Calculated properties

cubic BaSrMnSbO6 in #216 / PBEsol / atomic volume: 12.7 Å3/atom
C3H12AlN in R3m, at 3 GPa / HSE06+D3 / atomic volume: 7.8 Å3/atom
rhombohedral TiZrCN in #160, uniaxial strain ∥ [1-100]: -0.8% / r²SCAN / atomic volume: 11.2 Å3/atom
rhombohedral BaAl2ZrO6 in #148 / revTPSS / atomic volume: 14.5 Å3/atom
NbWAl6 in Cmmm / PET-OMAD-S (machine-learned potential) / atomic volume: 15.2 Å3/atom
trigonal NbMo2Se2Te4 in #156 / BEEF-vdW / atomic volume: 26.4 Å3/atom
Si4Ge3Sn in Amm2, at 4 GPa / optB88-vdW / atomic volume: 22.4 Å3/atom
tetragonal Mg2RuCu in #123, biaxially strained by +1% in the (110) plane / HSE06 / atomic volume: 15.1 Å3/atom